According to DFT-r2SCAN, FeNi<sub>9</sub>Zn<sub>2</sub> (space group P4/mmm) has a density of states within about 0.4 eV of the Fermi energy of 0.735 states/eV per atom, a spin polarisation in the vicinity of the Fermi level of -50.35 % and a largest local magnetic moment (spin contribution) of 3.083 μB.
According to TASK, Mn2Ir3Ge (space group P63/mmc) (remark: not the ground state) has a density of states within about 0.4 eV of the Fermi energy of 0.561 states/eV per atom, a spin polarisation in the vicinity of the Fermi level of 0.28 % and a largest local magnetic moment (spin contribution) of 4.342 μB.
According to DFT-PBEsol, O<sub>3</sub>Sr<sub>2</sub>Y (space group P-3m1) (P3m1 site ordering, fraction of unlike pairs = 17%) has a density of states within about 0.4 eV of the Fermi energy of 0.197 states/eV per atom and a ΔE relative to the P-3m1 ordered structure (33% unlike pairs) of 13.01 meV/atom.
At the HSE06+D3(BJ) level, HfSTe<sub>7</sub>Zr<sub>3</sub> (space group P3m1) shows a density of states within about 0.4 eV of the Fermi energy of 0.163 states/eV per atom.
According to r2SCAN+D3(BJ), HfPt<sub>2</sub>S<sub>10</sub>Ta<sub>2</sub> (space group C2/m) (+4.5% equibiaxial strain in (001), other strain components zero) has a density of states within about 0.4 eV of the Fermi energy of 0.344 states/eV per atom, a strain energy E<sub>s</sub> of 27.92 meV/atom and a mean in-plane stress σ<sub>∥</sub> (positive = tensile) of 4.555 GPa.
At the vdW-DF-cx level, AlAsB<sub>5</sub>P<sub>5</sub> (space group P3m1) (uniaxial strain ε = -3% along [11-20]) shows a density of states within about 0.4 eV of the Fermi energy of 0.121 states/eV per atom.
At the OFR2 level, InGaAs2 (space group Imma) shows a density of states within about 0.4 eV of the Fermi energy of 0.548 states/eV per atom.
According to DFT-r2SCAN, Cd<sub>4</sub>CeLa<sub>3</sub>Pd<sub>8</sub> (space group R-3m) has a density of states within about 0.4 eV of the Fermi energy of 1.222 states/eV per atom.
According to DFT-r2SCAN, Ti2WCo6Ni3 (space group R3m) has a density of states within about 0.4 eV of the Fermi energy of 0.839 states/eV per atom, a Voigt–Reuss–Hill shear modulus of 126.6 GPa, an isotropic Young's modulus in the Voigt–Reuss–Hill (VRH) scheme of 325.1 GPa, a c<sub>11</sub> of 430.9 GPa, a c<sub>12</sub> of 172.4 GPa and a c<sub>13</sub> of 144.2 GPa.
At the DFT-PBEsol level, W4MoGe3 (space group I4/mcm) shows a density of states within about 0.4 eV of the Fermi energy of 0.600 states/eV per atom, a Voigt–Reuss–Hill shear modulus of 104.1 GPa, an isotropic Young's modulus in the Voigt–Reuss–Hill (VRH) scheme of 274.8 GPa, a c<sub>11</sub> of 417.2 GPa, a c<sub>12</sub> of 204.9 GPa and a c<sub>13</sub> of 168.0 GPa.
According to DFT (LDA), FeMoP<sub>2</sub>Sr (space group I-4m2) (120° spin spiral) has a density of states within about 0.4 eV of the Fermi energy of 0.796 states/eV per atom, a largest local magnetic moment (spin contribution) of 1.270 μB and an energy referenced to the calculation started from parallel spins of -3.641 meV per Fe atom.
According to OFR2, LaO<sub>4</sub>SrV (space group I4mm) has a density of states within about 0.4 eV of the Fermi energy of 0.270 states/eV per atom, a spin polarisation in the vicinity of the Fermi level of 91.23 % and a largest local magnetic moment (spin contribution) of 1.731 μB.
At the TASK level, Mg<sub>3</sub>NbO<sub>4</sub> (space group Cmmm) shows a density of states within about 0.4 eV of the Fermi energy of 0.294 states/eV per atom.
According to DFT-PBEsol, Nb2Pd2GeSi (space group Pmc21) has a density of states within about 0.4 eV of the Fermi energy of 0.580 states/eV per atom, a Voigt–Reuss–Hill shear modulus of 80.66 GPa, an isotropic Young's modulus in the Voigt–Reuss–Hill (VRH) scheme of 213.9 GPa, a ν<sub>VRH</sub> of 0.326, a polycrystalline P-wave velocity of 5.859 km/s and a polycrystalline transverse sound velocity of 2.977 km/s.
According to DFT-r2SCAN, Ca5Au2 (space group C2/c) (-3.6% uniaxial strain along [010]) has a density of states within about 0.4 eV of the Fermi energy of 0.792 states/eV per atom, a strain energy E<sub>s</sub> of 3.851 meV/atom and an applied uniaxial stress (σ > 0 for tension) of -1.002 GPa.
According to DFT-PBEsol, BaTa3O8 (space group C2/m) has a density of states within about 0.4 eV of the Fermi energy of 0.380 states/eV per atom.
At the DFT-r2SCAN level, Au<sub>8</sub>Fe<sub>3</sub> (space group C2/m) (AFM stacking of FM (010) layers) shows a density of states within about 0.4 eV of the Fermi energy of 0.550 states/eV per atom, a largest local magnetic moment (spin contribution) of 3.395 μB and an E − E<sub>FM</sub> (reference started ferromagnetic) of 56.74 meV per Fe atom.
At the DFT-PBEsol level, Sc4SiS4 (space group Cc) shows a density of states within about 0.4 eV of the Fermi energy of 0.490 states/eV per atom.
According to DFT-r2SCAN, Ca<sub>3</sub>In<sub>16</sub>Mg (space group Pm) has a density of states within about 0.4 eV of the Fermi energy of 0.413 states/eV per atom.
At the SG4 level, NbSe<sub>8</sub>W<sub>3</sub> (space group P-6m2) shows a density of states within about 0.4 eV of the Fermi energy of 0.237 states/eV per atom.
At the TM level, U2RhCd8 (space group #123) shows a density of states within about 0.4 eV of the Fermi energy of 1.067 states/eV per atom.
According to DFT-PBEsol, cobalt(III) oxyfluoride (space group P4<sub>1</sub>2<sub>1</sub>2) (same cell size and shape as TiOF) has a density of states within about 0.4 eV of the Fermi energy of 0.961 states/eV per atom, a spin polarisation in the vicinity of the Fermi level of -38.59 % and a largest local magnetic moment (spin contribution) of 1.629 μB.
According to DFT-PBEsol, BiCrSe<sub>2</sub> (space group R-3m) (same cell size and shape as CrBiS<sub>2</sub>) has a density of states within about 0.4 eV of the Fermi energy of 0.388 states/eV per atom and a largest local magnetic moment (spin contribution) of 2.616 μB.
At the HLE17 level, Ba<sub>3</sub>Fe<sub>2</sub>GeO<sub>9</sub> (space group P-3m1) (same cell size and shape as Ba<sub>3</sub>Fe<sub>2</sub>SnO<sub>9</sub>) shows a density of states within about 0.4 eV of the Fermi energy of 0.360 states/eV per atom, a spin polarisation in the vicinity of the Fermi level of -43.29 % and a largest local magnetic moment (spin contribution) of 3.651 μB.
According to DFT-PBEsol, AlB2-type MnB2 (space group P6/mmm) (+1.12% shear strain between [1-100] and [0001]) has a density of states within about 0.4 eV of the Fermi energy of 0.271 states/eV per atom, a strain energy E<sub>s</sub> of 0.446 meV/atom and a shear stress of 1.720 GPa.
At the HSE12s level, AgAlLa<sub>4</sub>Zn<sub>2</sub> (space group C2/m) (chemically ordered, C2/m) shows a density of states within about 0.4 eV of the Fermi energy of 0.771 states/eV per atom.
According to WC, InGaB2P4 (space group C2) (Amm2 order) has a density of states within about 0.4 eV of the Fermi energy of 0.039 states/eV per atom.
At the DFT-r2SCAN level, AlCo<sub>6</sub>Sn<sub>5</sub> (space group Cmmm) (spin-polarized, FM) shows a density of states within about 0.4 eV of the Fermi energy of 0.236 states/eV per atom, a spin polarisation in the vicinity of the Fermi level of 12.82 % and a largest local magnetic moment (spin contribution) of 1.019 μB.
At the MGGAC level, Al<sub>9</sub>NiRu<sub>2</sub>Ta<sub>4</sub> (space group P4mm) ((001) biaxial strain, ε = -1.5%) shows a density of states within about 0.4 eV of the Fermi energy of 0.588 states/eV per atom.
At the LDA (VWN) level, Pd<sub>2</sub>Si<sub>2</sub>U (space group I4/mmm) ((001) biaxial strain, ε = +1.2%) shows a density of states within about 0.4 eV of the Fermi energy of 1.585 states/eV per atom and a largest local magnetic moment (spin contribution) of 1.829 μB. When unstrained Pd2Si2U (ThCr2Si2 type, I4/mmm) is measured, the ordered moment is 2 μB (for U).
At the DFT-r2SCAN level, Bi<sub>3</sub>Ca<sub>7</sub>O<sub>2</sub> (space group I4/mmm) (+2.4% equibiaxial strain in (001), other strain components zero) shows a density of states within about 0.4 eV of the Fermi energy of 0.421 states/eV per atom, a strain energy E<sub>s</sub> of 10.47 meV/atom and a mean in-plane stress σ<sub>∥</sub> (positive = tensile) of 2.580 GPa.
At the DFT (LDA) level, Mo<sub>2</sub>NbO<sub>8</sub>W (space group P2/m) shows a density of states within about 0.4 eV of the Fermi energy of 0.432 states/eV per atom.